Calculated properties

Compound & Symmetry & Method & Result \\
\hline
Cu$_4$ScLa & P6/mmm, No. 191 & r2SCAN meta-GGA & Cu–Cu nearest-neighbor distance 2.45 Å; d$_{NN}$(Sc–Cu) 2.80 Å; d$_{NN}$(La–Cu) 3.23 Å \\
K2LiGaAs2 & Cmce & HSE06 hybrid DFT & calculated direct gap E$_g$^dir 1.58 eV; calculated band gap including spin-orbit coupling 1.50 eV \\
InAg$_2$PtBa$_8$ & P2/m, No. 10 & r2SCAN meta-GGA & atomic volume 51.8 Å3/atom \\
CaPb & P4/mmm & r2SCAN meta-GGA & Bader partial charge averaged over Ca sites 1.32 e; Bader partial charge averaged over Pb sites -1.32 e \\
Y2Rh3PtGe4 & P-4m2 & r2SCAN meta-GGA & width of the hyperbolic region 0.00 eV; ⟨ε$_2$^inter⟩ (800–2500 nm) 42 \\
Al$_3$Ti$_4$Zr$_6$Sb$_3$ & P$\bar{6}$2m, No. 189 & r2SCAN meta-GGA & atomic volume 19.9 Å3/atom \\
C$_{19}$H$_{11}$NO$_2$RuS & P$\bar{1}$, No. 2 & r²SCAN+rVV10 & 2p-projected electron count per N site in the occupied bands 3.5; centroid of the occupied N 2p PDOS (E$_{VBM}$ = 0) -5.51 eV; 1s-projected electron count per H site in the occupied bands 0.7; centroid of the occupied H 1s PDOS (E$_{VBM}$ = 0) -6.30 eV; 4d-projected electron count per Ru site in the occupied bands 6.9; centroid of the occupied Ru 4d PDOS (E$_{VBM}$ = 0) -2.58 eV \\
NiAg$_3$F$_6$ & P2$_1$/c, No. 14 & r²SCAN+U & atomic volume 13.4 Å3/atom \\